DFT results

formula; space group; system; theory; result
kyanite-type Al2GeO5; -; Cl incorporated on the O sublattice, on the 2i (0.05, 0.29, 0.06) site; r²SCAN with HSE06 band edges; "number of unpaired electrons in the +1 charge state 0.00; number of unpaired electrons in the 0 charge state 1; number of unpaired electrons in the -1 charge state 0.00"
CoRh2Se4; C2/m; (0 0 1) facet, outermost layer Rh, subsurface Se; DFT (r2SCAN); WF 4.98 eV
Tc3Se4I; P21/c; I vacancy, in the growth that favours it most; r²SCAN+rVV10 with HSE06 band edges; "ΔE_f(q = +1) with the Fermi energy at the VBM 0.56 eV; ΔE_f(q = 0) with the Fermi energy at the VBM 1.26 eV; ΔE_f(q = -1) with the Fermi energy at the VBM 2.34 eV"
K2SrNb6Cl18; R-3; (10-11) facet, outermost layer Cl, subsurface Sr, from the bulk band edges; DFT (r2SCAN); EA 4.04 eV